First-principles data

Task: estimate the HSE06 result for the (100) Na2CdTiO4 surface (space group I-4) (10.2 Å thin film).
Answer: ionization potential (IP) 6.91 eV

Q: What does TM give for the (001) surface of ScBiO3 (space group P21/c) (11.3 Å film)?
A: The ionization potential (IP) is 5.43 eV.

Task: estimate the PBEsol result for the (010) NaC surface (space group Immm) (10.8 Å thin film).
Answer: ionization potential (IP) 5.17 eV

Q: What does LDA give for the (110) BaGeAs2 surface (space group I-42d) (13.2 Å thin film)?
A: The ionization potential (IP) is 4.04 eV.

Q: What does HISS give for the (100) KLiS surface (space group P4/nmm) (4.3 Å thin film)?
A: The ionization potential (IP) is 3.93 eV.

Task: estimate the HSE06 result for the (001) CrBr2 surface (space group P4_2/mnm) (7.5 Å thin film).
Answer: ionization potential (IP) 6.50 eV

Q: What does LDA give for the (0001) In2Se surface (space group P6_3/mmc) (5.6 Å thin film)?
A: The ionization potential (IP) is 4.87 eV.

Task: estimate the vdW-DF2 result for the (11-20) CsMnInCl6 surface (space group P312) (9.8 Å thin film).
Answer: ionization potential (IP) 6.17 eV

Task: estimate the HSE06 result for the (010) Mn2TiS4 surface (space group Cm) (6.4 Å thin film) (remark: doubtful).
Answer: ionization potential (IP) 5.36 eV

Task: estimate the r²SCAN result for the (010) Rb2CaZn2S4 surface (space group C2/m) (7.9 Å thin film).
Answer: ionization potential (IP) 4.36 eV

Task: estimate the LDA result for a two-dimensional structure of Sn3Se2S4 (space group P-1) (number of layers: 1).
Answer: ionization potential (IP) 6.66 eV

Task: estimate the r2SCAN+D3(BJ) result for the (11-20) BaCuSb surface (space group P6_3/mmc) (4.5 Å thin film).
Answer: ionization potential (IP) 3.36 eV

Q: What does HSE12s give for the (11-20) SrAuAs surface (space group P-6m2) (8.8 Å thin film) (remark: doubtful: this k-mesh is coarse for a metal)?
A: The ionization potential (IP) is 3.56 eV.

Task: estimate the HSE12s result for the (010) surface of imiterite (Ag2HgS2) (space group P2_1/c) (11.8 Å thin film).
Answer: ionization potential (IP) 6.08 eV

Task: estimate the HSE06 result for the (010) surface of Sc2S3 (space group C2/c) (5.4 Å film).
Answer: ionization potential (IP) 6.24 eV

Q: What does LDA+U give for the (001) surface of α-AgVO3 (space group C2/c) (7.9 Å film)?
A: The ionization potential (IP) is 6.91 eV.

Task: estimate the HSE12 result for the (100) Na4LiI5 surface (space group Immm) (4.4 Å thin film).
Answer: ionization potential (IP) 6.78 eV

Task: estimate the HSE06 result for the (11-20) surface of BaCa2Br6 (space group P-31m) (3.7 Å film).
Answer: ionization potential (IP) 7.51 eV

Task: estimate the PBEsol result for the (11-20) KLiHgF6 surface (space group P312) (5.4 Å thin film).
Answer: ionization potential (IP) 7.94 eV

Task: estimate the HISS result for the (101) surface of ScCuOS (space group P4/nmm) (9.9 Å film).
Answer: ionization potential (IP) 5.41 eV

Task: estimate the r²SCAN result for the (010) surface of ScAgF4 (space group P21/c) (5.2 Å film).
Answer: ionization potential (IP) 6.95 eV

Task: estimate the r²SCAN result for the (010) surface of Rb3LaCl6 (space group C2/m) (16.0 Å film).
Answer: ionization potential (IP) 7.21 eV

Task: estimate the HISS+SOC result for the (100) BaMgS2 surface (space group Pnma) (14.3 Å thin film).
Answer: ionization potential (IP) 5.92 eV

Q: What does r2SCAN+rVV10 give for the (010) CsBr3 surface (space group Pnma) (16.4 Å thin film)?
A: The ionization potential (IP) is 6.20 eV.

Task: estimate the vdW-DF result for the (100) VNbO4 surface (space group P-42_1m) (7.0 Å thin film).
Answer: ionization potential (IP) 5.19 eV

Q: What does TASK give for the (11-20) ScSH surface (space group P-6m2) (6.9 Å thin film)?
A: The ionization potential (IP) is 5.48 eV.

Task: estimate the PBEsol result for the (110) surface of YTaN2O (space group Pmc21) (12.5 Å film).
Answer: ionization potential (IP) 5.90 eV

Task: estimate the r²SCAN result for the (010) BaAuSbSe3 surface (space group P2_1/m) (6.1 Å thin film).
Answer: ionization potential (IP) 4.81 eV

Q: What does r²SCAN give for the (001) RhGeTe surface (space group Pbca) (11.5 Å thin film)?
A: The ionization potential (IP) is 5.30 eV.

Q: What does HISS give for the (110) Rb2KRhF6 surface (space group Fm-3m) (6.3 Å thin film)?
A: The ionization potential (IP) is 6.80 eV.

Task: estimate the HSE12s result for the (11-20) Sc2SiSe surface (space group R-3m) (3.8 Å thin film) (remark: doubtful: this k-mesh is coarse for a metal).
Answer: ionization potential (IP) 4.61 eV

Task: estimate the LDA result for the (010) surface of Cs2TlSb (space group P21/m) (4.7 Å film).
Answer: ionization potential (IP) 3.14 eV